{"formula": "Cd8S5Se3", "sg": "P3m1", "xc": "PET-OMat-S (machine-learned potential)", "energy of formation [eV/atom]": -0.6}
{"formula": "SnPbSeTe", "sg": "Pmn21, No. 31", "case": "P = 1.5 GPa", "xc": "rev-vdW-DF2", "volume [Å³/atom]": 30}